Calculated properties

compound  symmetry  system  measured  method  remark  result
cubic lanthanum cobaltite  Pm-3m, No. 221  -  -  BLYP  doubtful  largest atomic spin magnetic moment 1.413 μB
Pb3CdSeTe3  Cm, No. 8  +2% biaxial strain in the (001) plane  -  GGA-PBEsol  -  theoretical E_g (direct) 0.775 eV
FrK2NbO4  I-42m, No. 121  -  -  SCAN+rVV10  -  m_e* 0.52 m_0
C23H11F5O2S2  P-1  at 2 GPa  -  rVV10  -  maximum first-shell bond length around carbon 1.523 Å; volume change -9.121 %
BaTeP2O8  C2/m, No. 12  -  -  HSE06  -  volume per atom 15.1 Å³ per atom
SnPb5O8  P-1, No. 2  -  -  PBE0  -  theoretical E_g (direct) 4.441 eV; 50th-percentile optical transition energy 7.331 eV
AgZn5  P4/mmm, No. 123  -  -  LAK  -  density of states within about 0.2 eV of the Fermi energy 0.253 states/eV per atom
GaAl3BP5  R3m, No. 160  -  -  r2SCANh  -  theoretical E_g (direct) 1.860 eV
BaMgCdGa2  F222  -  -  PET-OMat-S (machine-learned potential)  -  volume per atom 26.0 Å³ per atom
chalcopyrite cadmium germanium phosphide  I-42d, No. 122  +4.5% biaxial strain in the (001) plane, other dimensions held  CdGeP2 (chalcopyrite, I-42d): band gap 1.72 eV (300 K, direct, undoped)  GGA-PBEsol  -  theoretical E_g (direct) 0.209 eV
C5H5NTe3  P-1, No. 2  -1.2% biaxial strain in the (001) plane  -  HISS  -  theoretical E_g (direct) 1.081 eV
Na2HCl  P4/mmm  -  -  GGA-PBEsol  -  single-crystal elastic constant C13 10.13 GPa; single-crystal elastic constant C33 53.10 GPa; single-crystal elastic constant C44 12.98 GPa; Poisson's ratio from the Hill-averaged bulk and shear moduli 0.231; longitudinal sound speed in the polycrystalline material 5.094 km/s; transverse sound velocity v_t of the polycrystalline aggregate 3.014 km/s